{"compound": "KMnAs4", "space_group": "C2", "method": "r2SCAN meta-GGA", "net magnetic moment [μB/atom]": 0.0}
{"compound": "Rb3Bi7O9Te3", "space_group": "P6_3", "method": "a fit to the RPA's screening (on r2SCAN's bands)", "inverse range of the screening [Å⁻¹]": 1.09}